At the PBEsol level, Hf₂RhAu₃ [P4mm, tetragonal] (ε_[110] = -1%, uniaxial) (remark: without LO-TO splitting) shows a top zone-centre optical mode of 170 cm⁻¹.
At the HSE06 level, Zr2AuCu [P4/mmm] (remark: without LO-TO splitting) shows a top zone-centre optical mode of 198 cm⁻¹.
According to r2SCAN, AgCd₂InS₄ [I4̄2m, tetragonal] (remark: without LO-TO splitting) has a top zone-centre optical mode of 313 cm⁻¹.
According to PBEsol, NiAg₅ [Cmmm, orthorhombic] (under biaxial strain of +1.5% in the (001) plane, other dimensions fixed) (remark: without LO-TO splitting) has a top zone-centre optical mode of 181 cm⁻¹.
According to PET-MAD-S 1.6 (machine-learned potential), ZrNb₅C₆ [P4/mmm, tetragonal] (remark: without LO-TO splitting) has a top zone-centre optical mode of 570 cm⁻¹.
At the PET-OMat-S (machine-learned potential) level, Be₂Si₂P₃As [C2, monoclinic] (remark: without LO-TO splitting) shows a top zone-centre optical mode of 585 cm⁻¹.
According to r2SCAN, WRu₃Si₄ [R3, rhombohedral] (remark: without LO-TO splitting) has a top zone-centre optical mode of 434 cm⁻¹.
According to LDA, Sc₂SbSe [P6̄m2, hexagonal] (remark: without LO-TO splitting) has a top zone-centre optical mode of 277 cm⁻¹.